First-principles data

At the r2SCAN level, In3Ga2As5 (Cm) shows a computed ε(lowest unoccupied) − ε(highest occupied) of 0.060 eV. At the LDA level, a neutral Co-on-Cu antisite in Cu2CoSnS4 (I-42m) (32-atom cell) shows a computed ε(lowest unoccupied) − ε(highest occupied) of 0.000 eV. According to r2SCAN, a Br substitutional on S (BrS) (site 2 of 3) in Ti₂ZrS₆ (P-3m1) (16.7% Br doping) has a computed ε(lowest unoccupied) − ε(highest occupied) of 0.000 eV. According to PBEsol, a neutral W vacancy defect (VW) in WO₃ (Cmmm) (biaxially strained by +0.75% in the (110) plane, cell of 32 atoms) (remark: doubtful: the moment doesn't fit the electron count, so bands are partly filled on this k-mesh) has a computed ε(lowest unoccupied) − ε(highest occupied) of 0.000 eV.